Calculated properties

Within HSE06 ΔSCF on r²SCAN geometries, Cl on the Te site in cadmium telluride (charge +1, atom: Cd with 3 Te at 2.80 Å and 1 Cl at 2.95 Å, 3.0 Å from the defect) (remark: such values missed their lab check, which had only other elements) is found to have a core-level Cd 3d binding-energy shift (relative to the perfect crystal) of 0.61 eV. The Cd–vacancy complex (Cd_In–V_P) in indium phosphide (charge 0, atom: Cd with 3 P at 2.49 Å, part of the defect) was studied in PBEsol ΔSCF on r²SCAN geometries (remark: such values missed their lab check, which had only other elements; one k-point can split like atoms by about 0.3 eV), where its core-level Cd 3d binding-energy shift (relative to Cd on In's site at charge -1) equals 0.70 eV.